Simulation summary

When the recoil ejection of Ge from the surface of Si0.5Ge0.5(100)-(2×1) fully H-terminated on the dimers, with 4.9 F per nm² on former H sites (kick along the outward normal to the Ge atom, which has 2 Ge-Si and 1 Ge-Ge bonds to the surface and lies 2.62 Å below the highest atom, 1.22 nm² cell at 0 K, one trajectory after a recoil of 7.486 eV) is calculated with r²SCAN molecular dynamics, the peak magnitude of the restoring force acting on the Ge recoil is 3.39 eV/Å, the height of the Ge atom above its initial position when the force peaks is 1.22 Å, the trajectory angle to the surface normal upon detachment of the germanium is 42 °, the lateral kinetic energy of the Ge atom as it clears the surface is 0.34 eV, the total kinetic energy of the slab atoms at the moment the Ge comes clear is 0.37 eV and the maximum atomic displacement in the slab as the Ge atom clears the surface is 1.19 Å.